Calculated properties

diamond (Fd-3m) with As on 0.781% of the C sites (1.4×10²¹ cm⁻³), periodic array of neutral dopants, at the undoped r2SCAN lattice, no spin-orbit coupling by HSE06 on r2SCAN geometries (remark: not checked against measurements) -> energy of the lowest split conduction-band-edge level in the doped crystal relative to the undoped edge -0.279 eV, CB-edge spectral weight in the lowest split level 47 %, doping-induced shift of the second-lowest level of the split conduction band edge -0.083 eV, unfolding weight of the second CBM sublevel in order of increasing energy 49 %